Calculated properties

## electron-impact ion-pair formation from gas-phase TaF₅(OH₂) giving TaF₄(OH₂)⁺ and F⁻
B2GP-PLYP-D3(BJ)//ωB97X-D3(BJ) results
remark: not checked against measurements
thermochemical threshold at 0 K: 9.49 eV

## aqueous conversion of [Ce(C3H3O4)(OH)(H2O)6]²⁺ (square antiprismatic, singlet, ligand bound by 1 carboxyl O, protonated at carboxyl O) to [Ce(C3H2O4)(H2O)7]²⁺ (tricapped trigonal prismatic, singlet, ligand bound by 2 carboxyl O), balanced by liquid water; ligand, in any protonation state: malonate
ωB97M-V/SMD//B3LYP-D4 with no outer waters results
remark: not checked against measurements
standard Gibbs energy change at 25 °C: 16.0 kJ/mol